DFT results

1. PdPtGe (I-4m2), (100) surface, 9.9 Å film: rMS-RPBEl (remark: doubtful: it includes the strain energy of another functional's geometry) surface energy 1.26 J/m2
2. D022 TiAl3 (I4/mmm), W substituting for Ti, 1 in 9: rev-vdW-DF2 density of states within about 0.4 eV of the Fermi level 0.409 states/eV per atom
3. ordered Ta₀.₂₅Nb₀.₇₅O₂ (Immm): DFT-r2SCAN density of states within about 0.4 eV of the Fermi level 0.294 states/eV per atom
4. (110) BiMnO₄ surface (I4₁/amd), t_film = 7.7 Å: DFT-HSE06 computed band gap 0.00 eV
5. AsP (P2₁/m), Pb at the As position (Pb_As), substituted fraction x = 1/16: MACE-MPA-0 (machine-learned potential) (remark: doubtful: it includes the strain energy of another functional's geometry) substitution energy 0.68 eV
6. Ga₆Pd₂Ni₂Ca (Amm2): DFT-HSE06 formation energy -0.58 eV/atom
7. Mo₃V₂HfSi₃ (Amm2): BEEF-vdW volume 15.0 Å³/atom
8. (100) RuPS surface (P2₁/c), t_film = 16.0 Å: DFT-PBEsol surface energy 1.40 J/m2
9. KAuS3 (C2/c), neutral S vacancy (4-fold site), 30-atom cell, from the pure elements: DFT-PBEsol formation energy 0.40 eV
10. AgPt₉Mg₂ (P4/mmm), Au at the Mg position (Au_Mg), substituted fraction x = 1/8: rev-vdW-DF2 (remark: doubtful: it includes the strain energy of another functional's geometry) substitution energy 2.38 eV
11. ordered TiW₀.₅Mo₀.₅S₄ (Pmm2), neutral S vacancy (V_S) (next to 2 Ti and 1 W), vs. pure elements, 24 atoms/cell: rVV10 formation energy 1.96 eV
12. (010) anti-PbCl2-type dirubidium telluride surface, t_film = 11.0 Å: WC ionization potential 2.81 eV [lab value: Rb2Te (phase not stated): ionisation energy = 3.7 eV (photoemission threshold)]
13. Cu₃TiO₄ (P2/m), neutral Cu vacancy (V_Cu) (site 1 of 3), 32 atoms/cell: DFT-HSE06 (remark: doubtful: the run may have ended in a false, metastable or unconverged electronic or spin state) computed widest gap near the Fermi level 1.625 eV, computed gap between filled and empty levels 0.000 eV [lab value: undoped Cu3TiO4 (phase not stated): optical gap = 2.15 eV ((Ahν)^1/2 plot, UV-Vis DRS Tauc plot)]
14. Bi₂SnAu (Pmmn): DFT-PBEsol volume 28.0 Å³/atom
15. Sn2ZnO3 (Pmn21): DFT-r2SCAN (remark: doubtful: it includes the strain energy of another functional's geometry) formation energy -1.28 eV/atom
16. (100) AlRu₃Sc₂ surface (Cmmm), t_film = 8.7 Å: DFT-r2SCAN mean distance to the nearest neighbour 2.645 Å, distance between the film's outermost nuclei 6.601 Å, shortest distance between two atoms 2.606 Å